Relaxed structures from a DFT study of the reaction N-AlMeCl* + N → N-AlCl(CH2)* + NH (hydrogen abstraction by a radical; following N-H* + AlMe2Cl → N-AlMeCl* + CH4; the grafted Al is bonded to one N and one NH2 of the surface) on AlN(10-10), with one NH2 on each top Al and one H on each top N

They can include metastable forms, forms that only their symmetry keeps from distorting, and reference structures, such as a clean host or a free molecule. Many lattices were held, and may come from another functional. Learned potentials proposed many of the starting structures, and made any amorphous part.

A slab (49 Al, 1 C, 1 Cl, 37 H and 60 N atoms, net moment 1 μB), relaxed in r2SCAN+rVV10 with the first 72 atoms held:
148
Lattice="10.556 0 0 -4.6852 8.7729 0 0 0 27.5" pbc="T T F"
H 1.182 0.505 6
H 3.92 1.971 6
H 6.657 3.428 6
H -1.161 4.895 6
H 1.577 6.352 6
H 4.315 7.818 6
H 2.739 0.37 6.476
H 5.476 1.83 6.475
H 8.215 3.294 6.476
H 0.396 4.754 6.476
H 3.135 6.218 6.476
H 5.872 7.679 6.476
N 1.778 0.233 6.77
N 4.515 1.695 6.77
N 7.253 3.156 6.77
N -0.566 4.62 6.77
N 2.173 6.081 6.771
N 4.91 7.544 6.77
H 8.093 1.277 7.665
H 0.274 2.738 7.665
H 3.012 4.201 7.665
H 5.75 5.662 7.665
H -2.068 7.125 7.665
H 0.67 8.586 7.665
Al 1.391 0.721 8.49
Al 4.128 2.183 8.49
Al 6.866 3.645 8.49
Al -0.952 5.107 8.49
Al 1.786 6.569 8.49
Al 4.524 8.031 8.49
N 8.298 0.921 8.608
N 0.48 2.384 8.607
N 3.218 3.846 8.607
N 5.956 5.308 8.607
N -1.863 6.77 8.607
N 0.875 8.232 8.607
N 3.023 0.95 9.423
N 5.761 2.412 9.423
N -2.057 3.875 9.423
N 0.681 5.337 9.423
N 3.418 6.799 9.423
N -4.4 8.261 9.423
Al 6.633 0.752 9.457
Al 9.371 2.214 9.457
Al 1.553 3.676 9.457
Al 4.29 5.138 9.457
Al 7.028 6.6 9.457
Al -0.79 8.062 9.457
Al 0.003 0.001 11.213
N 6.924 0.212 11.232
Al 2.741 1.463 11.213
N -0.894 1.674 11.232
Al 5.479 2.925 11.213
N 1.844 3.136 11.232
Al -2.339 4.387 11.213
N 4.581 4.598 11.232
Al 0.398 5.849 11.213
N -3.237 6.06 11.232
Al 3.136 7.311 11.213
N -0.499 7.522 11.232
Al 5.278 0.001 12.131
N 1.648 0.214 12.116
Al 8.016 1.463 12.131
N 4.386 1.676 12.116
Al 0.198 2.925 12.131
N 7.124 3.138 12.116
Al 2.936 4.387 12.131
N -0.694 4.6 12.116
Al 5.673 5.849 12.131
N 2.043 6.062 12.116
Al -2.145 7.311 12.131
N 4.781 7.524 12.116
Al 1.372 0.731 13.907
N 8.292 0.943 13.915
Al 4.109 2.194 13.903
N 0.476 2.404 13.918
Al 6.848 3.654 13.907
N 3.214 3.868 13.918
Al -0.97 5.122 13.906
N 5.953 5.328 13.919
Al 1.766 6.578 13.909
N -1.867 6.793 13.916
Al 4.501 8.042 13.904
N 0.871 8.252 13.919
Al 6.65 0.728 14.817
N 3.023 0.944 14.805
Al 9.382 2.193 14.816
N 5.751 2.4 14.805
Al 1.564 3.658 14.812
N -2.059 3.871 14.8
Al 4.307 5.12 14.813
N 0.672 5.331 14.81
Al -3.51 6.58 14.818
N 3.414 6.792 14.807
Al -0.774 8.037 14.819
N 6.147 8.251 14.799
Al 10.531 0.02 16.569
N 6.93 0.21 16.605
Al 2.732 1.482 16.578
N 9.646 1.669 16.6
Al 5.471 2.938 16.581
N 1.847 3.137 16.6
Al -2.342 4.417 16.575
N 4.584 4.593 16.604
Al 0.414 5.876 16.603
N -3.225 6.071 16.607
Al 3.101 7.311 16.594
N -0.506 7.517 16.608
N 1.638 0.212 17.397
N 7.137 3.134 17.399
N -0.675 4.576 17.432
N 4.789 7.491 17.428
Al 8.003 1.464 17.536
N 4.408 1.631 17.457
Al 0.206 2.883 17.527
Al 2.92 4.416 17.456
Al 5.702 5.815 17.532
N 2.04 6.071 17.482
Al -2.147 7.329 17.538
Al 0.625 8.711 17.523
H 1.476 0.606 18.338
H 6.907 3.506 18.336
H 4.234 1.952 18.415
H -0.801 4.836 18.417
H 4.634 7.771 18.402
N 0.488 2.272 19.23
N 6.085 5.225 19.221
N 8.051 1.139 19.317
N 2.99 4.293 19.307
N -1.973 7.141 19.331
N 0.939 8.051 19.254
Al 2.007 6.292 19.41
H -0.256 1.638 19.517
H 6.964 5.625 19.551
H 2.418 3.578 19.748
H 0.029 7.925 19.706
H 8.235 0.266 19.804
H 3.889 4.266 19.773
H 1.463 8.751 19.782
H -1.447 6.473 19.88
H 8.123 1.898 19.983
H 0.54 2.961 19.975
H 5.44 5.312 19.994
H -2.585 7.657 19.951
H 4.504 6.966 20.54
Cl 0.414 5.328 20.65
C 3.415 7.046 20.558
H 3.101 7.535 21.488

A slab (49 Al, 1 C, 1 Cl, 37 H and 60 N atoms, net moment 1 μB), relaxed in r2SCAN+rVV10 with the first 72 atoms held:
148
Lattice="10.556 0 0 -4.6852 8.7729 0 0 0 27.5" pbc="T T F"
H 1.182 0.505 6
H 3.92 1.971 6
H 6.657 3.428 6
H -1.161 4.895 6
H 1.577 6.352 6
H 4.315 7.818 6
H 2.739 0.37 6.476
H 5.476 1.83 6.475
H 8.215 3.294 6.476
H 0.396 4.754 6.476
H 3.135 6.218 6.476
H 5.872 7.679 6.476
N 1.778 0.233 6.77
N 4.515 1.695 6.77
N 7.253 3.156 6.77
N -0.566 4.62 6.77
N 2.173 6.081 6.771
N 4.91 7.544 6.77
H 8.093 1.277 7.665
H 0.274 2.738 7.665
H 3.012 4.201 7.665
H 5.75 5.662 7.665
H -2.068 7.125 7.665
H 0.67 8.586 7.665
Al 1.391 0.721 8.49
Al 4.128 2.183 8.49
Al 6.866 3.645 8.49
Al -0.952 5.107 8.49
Al 1.786 6.569 8.49
Al 4.524 8.031 8.49
N 8.298 0.921 8.608
N 0.48 2.384 8.607
N 3.218 3.846 8.607
N 5.956 5.308 8.607
N -1.863 6.77 8.607
N 0.875 8.232 8.607
N 3.023 0.95 9.423
N 5.761 2.412 9.423
N -2.057 3.875 9.423
N 0.681 5.337 9.423
N 3.418 6.799 9.423
N -4.4 8.261 9.423
Al 6.633 0.752 9.457
Al 9.371 2.214 9.457
Al 1.553 3.676 9.457
Al 4.29 5.138 9.457
Al 7.028 6.6 9.457
Al -0.79 8.062 9.457
Al 0.003 0.001 11.213
N 6.924 0.212 11.232
Al 2.741 1.463 11.213
N -0.894 1.674 11.232
Al 5.479 2.925 11.213
N 1.844 3.136 11.232
Al -2.339 4.387 11.213
N 4.581 4.598 11.232
Al 0.398 5.849 11.213
N -3.237 6.06 11.232
Al 3.136 7.311 11.213
N -0.499 7.522 11.232
Al 5.278 0.001 12.131
N 1.648 0.214 12.116
Al 8.016 1.463 12.131
N 4.386 1.676 12.116
Al 0.198 2.925 12.131
N 7.124 3.138 12.116
Al 2.936 4.387 12.131
N -0.694 4.6 12.116
Al 5.673 5.849 12.131
N 2.043 6.062 12.116
Al -2.145 7.311 12.131
N 4.781 7.524 12.116
Al 1.372 0.731 13.907
N 8.292 0.943 13.915
Al 4.108 2.194 13.903
N 0.476 2.404 13.918
Al 6.847 3.655 13.907
N 3.214 3.868 13.918
Al -0.97 5.122 13.906
N 5.953 5.328 13.919
Al 1.766 6.579 13.909
N -1.867 6.794 13.916
Al 4.5 8.042 13.904
N 0.871 8.252 13.919
Al 6.65 0.728 14.817
N 3.023 0.944 14.804
Al 9.382 2.194 14.816
N 5.751 2.401 14.805
Al 1.564 3.658 14.812
N -2.059 3.871 14.8
Al 4.307 5.121 14.813
N 0.672 5.331 14.81
Al -3.51 6.581 14.817
N 3.414 6.793 14.807
Al -0.774 8.037 14.819
N 6.146 8.251 14.799
Al 10.531 0.02 16.57
N 6.93 0.211 16.604
Al 2.732 1.482 16.578
N 9.646 1.669 16.599
Al 5.471 2.938 16.581
N 1.847 3.137 16.601
Al -2.342 4.417 16.575
N 4.584 4.594 16.604
Al 0.413 5.877 16.602
N -3.225 6.071 16.605
Al 3.101 7.312 16.595
N -0.506 7.518 16.608
N 1.638 0.213 17.396
N 7.137 3.133 17.399
N -0.675 4.576 17.432
N 4.789 7.492 17.429
Al 8.004 1.465 17.535
N 4.408 1.632 17.458
Al 0.206 2.883 17.528
Al 2.92 4.417 17.455
Al 5.702 5.816 17.531
N 2.04 6.071 17.48
Al -2.148 7.329 17.538
Al 0.626 8.712 17.523
H 1.476 0.605 18.337
H 6.907 3.51 18.335
H 4.234 1.951 18.416
H -0.8 4.837 18.418
H 4.632 7.77 18.404
N 0.487 2.273 19.231
N 6.086 5.221 19.217
N 8.058 1.133 19.314
N 2.972 4.295 19.309
N -1.983 7.143 19.331
N 0.933 8.047 19.253
Al 2.001 6.284 19.409
H -0.259 1.638 19.514
H 6.96 5.623 19.557
H 2.397 3.571 19.733
H 0.021 7.92 19.701
H 8.235 0.256 19.796
H 3.862 4.269 19.791
H 1.456 8.742 19.788
H -1.46 6.475 19.884
H -2.598 7.659 19.947
H 8.104 1.886 19.989
H 0.531 2.962 19.976
H 5.438 5.289 19.99
Cl 0.399 5.329 20.646
H 4.499 6.926 20.556
C 3.414 7.04 20.554
H 3.104 7.575 21.459

A slab (49 Al, 1 C, 1 Cl, 37 H and 60 N atoms, net moment 1 μB), relaxed in r2SCAN+rVV10 with the first 72 atoms held:
148
Lattice="10.556 0 0 -4.6852 8.7729 0 0 0 27.5" pbc="T T F"
H 1.182 0.505 6
H 3.92 1.971 6
H 6.657 3.428 6
H -1.161 4.895 6
H 1.577 6.352 6
H 4.315 7.818 6
H 2.739 0.37 6.476
H 5.476 1.83 6.475
H 8.215 3.294 6.476
H 0.396 4.754 6.476
H 3.135 6.218 6.476
H 5.872 7.679 6.476
N 1.778 0.233 6.77
N 4.515 1.695 6.77
N 7.253 3.156 6.77
N -0.566 4.62 6.77
N 2.173 6.081 6.771
N 4.91 7.544 6.77
H 8.093 1.277 7.665
H 0.274 2.738 7.665
H 3.012 4.201 7.665
H 5.75 5.662 7.665
H -2.068 7.125 7.665
H 0.67 8.586 7.665
Al 1.391 0.721 8.49
Al 4.128 2.183 8.49
Al 6.866 3.645 8.49
Al -0.952 5.107 8.49
Al 1.786 6.569 8.49
Al 4.524 8.031 8.49
N 8.298 0.921 8.608
N 0.48 2.384 8.607
N 3.218 3.846 8.607
N 5.956 5.308 8.607
N -1.863 6.77 8.607
N 0.875 8.232 8.607
N 3.023 0.95 9.423
N 5.761 2.412 9.423
N -2.057 3.875 9.423
N 0.681 5.337 9.423
N 3.418 6.799 9.423
N -4.4 8.261 9.423
Al 6.633 0.752 9.457
Al 9.371 2.214 9.457
Al 1.553 3.676 9.457
Al 4.29 5.138 9.457
Al 7.028 6.6 9.457
Al -0.79 8.062 9.457
Al 0.003 0.001 11.213
N 6.924 0.212 11.232
Al 2.741 1.463 11.213
N -0.894 1.674 11.232
Al 5.479 2.925 11.213
N 1.844 3.136 11.232
Al -2.339 4.387 11.213
N 4.581 4.598 11.232
Al 0.398 5.849 11.213
N -3.237 6.06 11.232
Al 3.136 7.311 11.213
N -0.499 7.522 11.232
Al 5.278 0.001 12.131
N 1.648 0.214 12.116
Al 8.016 1.463 12.131
N 4.386 1.676 12.116
Al 0.198 2.925 12.131
N 7.124 3.138 12.116
Al 2.936 4.387 12.131
N -0.694 4.6 12.116
Al 5.673 5.849 12.131
N 2.043 6.062 12.116
Al -2.145 7.311 12.131
N 4.781 7.524 12.116
Al 1.372 0.731 13.907
N 8.292 0.944 13.915
Al 4.109 2.194 13.903
N 0.476 2.404 13.918
Al 6.847 3.655 13.908
N 3.214 3.868 13.917
Al -0.97 5.122 13.907
N 5.953 5.328 13.918
Al 1.766 6.579 13.909
N -1.866 6.793 13.916
Al 4.5 8.042 13.904
N 0.871 8.252 13.919
Al 6.649 0.728 14.817
N 3.024 0.944 14.805
Al 9.382 2.194 14.814
N 5.752 2.401 14.808
Al 1.564 3.658 14.812
N -2.061 3.871 14.802
Al 4.306 5.121 14.811
N 0.673 5.331 14.812
Al -3.51 6.58 14.816
N 3.413 6.793 14.807
Al -0.774 8.037 14.819
N 6.146 8.251 14.798
Al 10.531 0.022 16.568
N 6.928 0.212 16.604
Al 2.734 1.481 16.58
N 9.645 1.671 16.598
Al 5.468 2.939 16.584
N 1.849 3.137 16.601
Al -2.341 4.418 16.577
N 4.583 4.594 16.601
Al 0.415 5.876 16.605
N -3.223 6.07 16.603
Al 3.098 7.312 16.594
N -0.505 7.517 16.608
N 1.638 0.21 17.394
N 7.134 3.137 17.409
N -0.674 4.574 17.432
N 4.786 7.494 17.424
Al 8.005 1.464 17.532
N 4.409 1.631 17.461
Al 0.209 2.882 17.527
Al 2.92 4.418 17.457
Al 5.7 5.82 17.521
N 2.041 6.074 17.487
Al -2.147 7.328 17.538
Al 0.625 8.709 17.526
H 1.477 0.606 18.335
H 4.234 1.949 18.419
H 6.903 3.486 18.353
H -0.795 4.835 18.418
H 4.644 7.757 18.405
N 0.499 2.259 19.224
N 6.033 5.265 19.234
N 8.051 1.131 19.313
N 3.013 4.316 19.311
N -1.962 7.151 19.33
N 0.955 8.048 19.255
Al 2.005 6.28 19.424
H -0.247 1.631 19.518
H 6.948 5.59 19.545
H 3.939 4.294 19.729
H 0.048 7.93 19.718
H 8.292 0.267 19.786
H 2.466 3.601 19.781
H 1.486 8.751 19.773
H -1.446 6.473 19.876
H -2.602 7.638 19.945
H 8.139 1.89 19.978
H 0.57 2.943 19.971
H 5.396 5.548 19.969
Cl 0.387 5.294 20.618
C 3.343 6.988 20.691
H 4.171 6.432 21.136
H 3.125 7.853 21.327

A slab (49 Al, 1 C, 1 Cl, 37 H and 60 N atoms, net moment 1 μB), relaxed in r2SCAN+rVV10 with the first 72 atoms held:
148
Lattice="10.556 0 0 -4.6852 8.7729 0 0 0 27.5" pbc="T T F"
H 1.182 0.505 6
H 3.92 1.971 6
H 6.657 3.428 6
H -1.161 4.895 6
H 1.577 6.352 6
H 4.315 7.818 6
H 2.739 0.37 6.476
H 5.476 1.83 6.475
H 8.215 3.294 6.476
H 0.396 4.754 6.476
H 3.135 6.218 6.476
H 5.872 7.679 6.476
N 1.778 0.233 6.77
N 4.515 1.695 6.77
N 7.253 3.156 6.77
N -0.566 4.62 6.77
N 2.173 6.081 6.771
N 4.91 7.544 6.77
H 8.093 1.277 7.665
H 0.274 2.738 7.665
H 3.012 4.201 7.665
H 5.75 5.662 7.665
H -2.068 7.125 7.665
H 0.67 8.586 7.665
Al 1.391 0.721 8.49
Al 4.128 2.183 8.49
Al 6.866 3.645 8.49
Al -0.952 5.107 8.49
Al 1.786 6.569 8.49
Al 4.524 8.031 8.49
N 8.298 0.921 8.608
N 0.48 2.384 8.607
N 3.218 3.846 8.607
N 5.956 5.308 8.607
N -1.863 6.77 8.607
N 0.875 8.232 8.607
N 3.023 0.95 9.423
N 5.761 2.412 9.423
N -2.057 3.875 9.423
N 0.681 5.337 9.423
N 3.418 6.799 9.423
N -4.4 8.261 9.423
Al 6.633 0.752 9.457
Al 9.371 2.214 9.457
Al 1.553 3.676 9.457
Al 4.29 5.138 9.457
Al 7.028 6.6 9.457
Al -0.79 8.062 9.457
Al 0.003 0.001 11.213
N 6.924 0.212 11.232
Al 2.741 1.463 11.213
N -0.894 1.674 11.232
Al 5.479 2.925 11.213
N 1.844 3.136 11.232
Al -2.339 4.387 11.213
N 4.581 4.598 11.232
Al 0.398 5.849 11.213
N -3.237 6.06 11.232
Al 3.136 7.311 11.213
N -0.499 7.522 11.232
Al 5.278 0.001 12.131
N 1.648 0.214 12.116
Al 8.016 1.463 12.131
N 4.386 1.676 12.116
Al 0.198 2.925 12.131
N 7.124 3.138 12.116
Al 2.936 4.387 12.131
N -0.694 4.6 12.116
Al 5.673 5.849 12.131
N 2.043 6.062 12.116
Al -2.145 7.311 12.131
N 4.781 7.524 12.116
Al 1.369 0.731 13.904
N 8.293 0.942 13.914
Al 4.108 2.194 13.9
N 0.476 2.408 13.92
Al 6.847 3.659 13.904
N 3.213 3.868 13.918
Al -0.966 5.122 13.91
N 5.95 5.331 13.92
Al 1.764 6.579 13.91
N -1.866 6.792 13.916
Al 4.497 8.04 13.906
N 0.872 8.252 13.919
Al 6.652 0.728 14.813
N 3.02 0.941 14.792
Al 9.381 2.195 14.813
N 5.756 2.403 14.795
Al 1.567 3.661 14.821
N -2.06 3.872 14.799
Al 4.302 5.121 14.818
N 0.677 5.335 14.823
Al -3.51 6.583 14.817
N 3.406 6.792 14.818
Al -0.774 8.035 14.817
N 6.142 8.251 14.794
Al 10.536 0.025 16.565
N 6.929 0.204 16.606
Al 2.725 1.492 16.563
N 9.638 1.672 16.598
Al 5.456 2.952 16.564
N 1.843 3.152 16.608
Al -2.345 4.419 16.573
N 4.578 4.61 16.606
Al 0.424 5.861 16.623
N -3.218 6.075 16.606
Al 3.103 7.299 16.609
N -0.49 7.508 16.608
N 1.648 0.205 17.374
N 4.4 1.644 17.407
N 7.12 3.142 17.395
N -0.682 4.565 17.438
N 4.789 7.504 17.427
Al 7.998 1.474 17.523
Al 0.211 2.875 17.528
Al 2.946 4.382 17.543
Al 5.703 5.827 17.524
Al -2.139 7.335 17.534
Al 0.597 8.763 17.48
N 2.046 6.062 17.568
H 1.424 0.626 18.299
H 4.153 2.035 18.334
H 6.895 3.508 18.334
H -0.802 4.821 18.424
H 4.665 7.752 18.413
N 0.492 2.156 19.182
N 3.364 3.76 19.209
N 6.077 5.309 19.239
N 8.005 1.204 19.327
N -1.907 7.18 19.332
N 0.906 8.226 19.264
Al 1.88 6.577 19.393
H 4.299 3.947 19.556
H 6.955 5.705 19.57
H 6.144 0.191 19.716
H -0.357 1.874 19.661
H -0.014 8.129 19.711
H 8.429 0.446 19.841
H 7.972 2.012 19.937
H 1.078 2.625 19.858
H -1.429 6.471 19.873
H -2.549 7.67 19.942
H 2.735 3.766 20
H 5.389 5.507 19.958
Cl 0.541 5.254 20.52
C 3.417 6.8 20.576
H 3.885 7.703 20.972
H 3.73 5.941 21.176
